When iron incorporated on the aluminum sublattice in Heusler NbRu2Al (substitution level 1/8) is calculated with PBEsol, the substitution energy E_sub is 2.41 eV. We ran PBEsol+D3(BJ) on cadmium incorporated on the zinc sublattice (next to 2 Br and 2 Cl) in orthorhombic Zn2Cl3Br [Pmm2] (substitution level 1/8) (remark: doubtful: it includes the strain energy of another functional's geometry) and found that its substitution energy E_sub is 0.35 eV. We ran PBEsol on zirconium incorporated on the lanthanum sublattice in tetragonal LaRuPdSi2 [I-4m2] (substitution level 1/9) and found that its substitution energy E_sub is 0.62 eV. We ran r2SCAN on platinum incorporated on the silicon sublattice in orthorhombic Cu2CdSiS4 [Pmn21] (substitution level 1/4) and found that its substitution energy E_sub is 2.94 eV. We ran r2SCAN+SOC on Pb substituting for Ge in Ti2Ge [I4/mmm] (1 in 10) and found that its substitution energy E_sub is 1.78 eV. We ran SOGGA on platinum incorporated on the palladium sublattice (4-fold site) in rhombohedral Co3Pd2CuSe8 [R3m] (substitution level 1/4) (remark: doubtful: it includes the strain energy of another functional's geometry) and found that its substitution energy E_sub is 0.31 eV. We ran HSE06 on indium incorporated on the magnesium sublattice in tetragonal BaCa2Mg [P4/mmm] (substitution level 1/8) and found that its substitution energy E_sub is -0.94 eV. We ran r2SCAN on cadmium incorporated on the tin sublattice in cubic Ti3Sn [Pm-3m] (substitution level 1/8) and found that its substitution energy E_sub is 1.24 eV.